DFT results

formula; space group; system; functional; result
In₄Sn; R-3m; wavelength: 633, thickness: 10; r2SCAN; "mean absorption cross section per unit volume of a small sphere in water at wavelengths from 400 to 700 nm 4.9 μm² per μm³; mean absorption cross section per unit volume of a small sphere in water at wavelengths from 700 to 1350 nm 1.6 μm² per μm³; imaginary part of the interband dielectric function averaged over 800–2500 nm 52.6"
NaPdH₃; Pm-3m; -; r2SCAN; enthalpy of formation -0.30 eV/atom